DFT results

reactant complex of the gas-phase abstraction Cu(P(CH3)3)(acac) + NH2 → Cu(CH3C(O)CHC(CH2)O)(P(CH3)3) + NH3, doublet; acac: acetylacetonate by ωB97X-D3(BJ) -> C-H internuclear distance for the bond broken in going from reactants to products 1.10 Å, Mayer bond order for the carbon–hydrogen bond that undergoes cleavage in the reaction 0.96, r(N–H) for the bond made in the reaction 5.00 Å, MBO(N–H) for the bond formed during the reaction 0.00